Calculated properties

| compound | case | functional | remark | energy of the +2/+1 transition level relative to the valence-band edge of GaN [eV] |
|---|---|---|---|---|
| O on N's site with added H near the interface of Si3N4 on the polar faces of GaN | depth 6.0 Å in the GaN, N-polar (0001̄) face against Si₃N₄, interface 2 | TASK | one site in one model; one charge is only metastable; the same calculation in HSE06 missed its lab check | 3.63 |